Computed values

We ran MS2 on a (001)-oriented surface of bcc Nb (9.8 Å thick layer) and found that its density of states within about 0.2 eV of the Fermi level is 0.969 states/eV per atom.
We ran r2SCAN meta-GGA on Ru2CoAl3 in Cmmm and found that its density of states within about 0.2 eV of the Fermi level is 0.659 states/eV per atom.
When a (100)-oriented surface of TaZrN in P4/nmm (7.7 Å thick layer) is calculated with DFT (PBE), the density of states within about 0.2 eV of the Fermi level is 0.815 states/eV per atom.
When a (001) film of NiSi (about 11 Å thick) is calculated with DFT-LDA, the density of states within about 0.2 eV of the Fermi level is 0.405 states/eV per atom.
We ran DFT (PBE) on a thin (10-10)-oriented layer of Hf (approximately 11 Å thick, with Sc on the outermost Hf sites) and found that its density of states within about 0.2 eV of the Fermi level is 1.098 states/eV per atom.
We ran DFT-LDA on CuAlPBr in R3m and found that its density of states within about 0.2 eV of the Fermi level is 0.427 states/eV per atom and its mean Fermi velocity is 5.088 10⁵ m/s.
When a (010)-oriented surface of PtNiSi2 in Pmc2_1 (11.5 Å thick layer) is calculated with r2SCAN meta-GGA, the density of states within about 0.2 eV of the Fermi level is 0.481 states/eV per atom.
We ran SCC-DFTB (tight binding) on the (10-10) surface of hcp Ag in P63/mmc (12.3 Å film) and found that its density of states within about 0.2 eV of the Fermi level is 0.339 states/eV per atom.
We ran DFT (PBEsol) on the (010) surface of WMo3 in Cmmm (8.9 Å film) (remark: doubtful) and found that its density of states within about 0.2 eV of the Fermi level is 0.989 states/eV per atom.
We ran r2SCAN meta-GGA on a (100)-oriented surface of Pd2GeSi in P2_1 (4.9 Å thick layer) and found that its density of states within about 0.2 eV of the Fermi level is 0.240 states/eV per atom.
We ran r2SCAN meta-GGA on a (101)-oriented surface of Y2BiO2 in I4/mmm (7.4 Å thick layer) and found that its density of states within about 0.2 eV of the Fermi level is 0.222 states/eV per atom.
We ran DFT (PBEsol) on a (100)-oriented surface of beta-ThNi2P2 (4.1 Å thick layer) and found that its density of states within about 0.2 eV of the Fermi level is 0.467 states/eV per atom.
When the (0001) surface of FeCo2 in P-3m1 (18.2 Å film) is calculated with DFT (PBE), the density of states within about 0.2 eV of the Fermi level is 1.139 states/eV per atom, the spin polarisation near the Fermi level is -67.73 % and the largest spin moment on one atom is 2.447 μB.
When CaBeZnGe2 in P4/nmm is calculated with DFT-LDA, the density of states within about 0.2 eV of the Fermi level is 0.178 states/eV per atom.
When a (11-20)-oriented surface of Ag2Cu2Al in R3m (5.6 Å thick layer) is calculated with DFT (PBE) (remark: doubtful), the density of states within about 0.2 eV of the Fermi level is 0.378 states/eV per atom.
We ran r2SCAN meta-GGA on a (100)-oriented surface of LaFeSi in P4/nmm (8.1 Å thick layer) (remark: doubtful) and found that its density of states within about 0.2 eV of the Fermi level is 0.970 states/eV per atom.
We ran DFT (PBE) on a (0001)-oriented surface of Nb2WMo2 in R-3m (13.8 Å thick layer) and found that its density of states within about 0.2 eV of the Fermi level is 0.766 states/eV per atom.
We ran PW91 on a thin (10-10)-oriented layer of SnCu (approximately 7 Å thick, with Au on the outermost Sn sites) (remark: doubtful) and found that its density of states within about 0.2 eV of the Fermi level is 0.415 states/eV per atom.
When a thin (111)-oriented layer of Cr (approximately 11 Å thick, with Mn on the outermost Cr sites) is calculated with DFT (PBEsol), the density of states within about 0.2 eV of the Fermi level is 0.827 states/eV per atom.
When the (101) surface of tetragonal BaNi2As2 in I4/mmm (11.6 Å film) is calculated with r2SCAN meta-GGA, the density of states within about 0.2 eV of the Fermi level is 0.625 states/eV per atom.
We ran LDA (VWN) on Nb2CN in P-3m1 and found that its density of states within about 0.2 eV of the Fermi level is 0.423 states/eV per atom and its mean Fermi velocity is 4.577 10⁵ m/s.
We ran DFT-LDA on the (10-10) surface of PdNi in R-3m (5.4 Å film) and found that its density of states within about 0.2 eV of the Fermi level is 1.776 states/eV per atom, its spin polarisation near the Fermi level is -74.56 % and its largest spin moment on one atom is 0.890 μB.
We ran DFT-LDA on HfZrAs2Br2 in P2/m and found that its density of states within about 0.2 eV of the Fermi level is 0.305 states/eV per atom.
We ran DFT (PBE) on the (10-10) surface of FeBC in P63mc (9.4 Å film) (remark: doubtful: the cells may differ in a second way, such as a distortion that only some of them made, so their differences needn't come from the stated change) and found that its density of states within about 0.2 eV of the Fermi level is 0.479 states/eV per atom, its spin polarisation near the Fermi level is -44.19 % and its largest spin moment on one atom is 2.649 μB.
When an isolated sheet of TiZrNTe2 in R3m (layer count 2) is calculated with DFT-LDA, the density of states within about 0.2 eV of the Fermi level is 0.389 states/eV per atom.
We ran DFT (PBE) on a (010)-oriented surface of NbW in Cmmm (11.2 Å thick layer) and found that its density of states within about 0.2 eV of the Fermi level is 0.800 states/eV per atom.
We ran DFT-LDA on a (100)-oriented surface of WMoSi4 in Cmmm (4.5 Å thick layer) and found that its density of states within about 0.2 eV of the Fermi level is 0.750 states/eV per atom.
We ran DFT (PBE) on Ti2Pd3 in Cmcm and found that its density of states within about 0.2 eV of the Fermi level is 0.818 states/eV per atom.
We ran revPBE on a (001)-oriented surface of rock-salt TaC (8.9 Å thick layer) and found that its density of states within about 0.2 eV of the Fermi level is 0.305 states/eV per atom.
When the (001) surface of CrB-type SrSi in Cmcm (4.1 Å film) is calculated with DFT (PBE), the density of states within about 0.2 eV of the Fermi level is 1.391 states/eV per atom.
We ran DFT-LDA on B2 PdCu in Pm-3m (remark: doubtful) and found that its density of states within about 0.2 eV of the Fermi level is 0.702 states/eV per atom.
When a (110)-oriented surface of NbO in Pm-3m (16.8 Å thick layer) is calculated with DFT (PBEsol), the density of states within about 0.2 eV of the Fermi level is 0.511 states/eV per atom.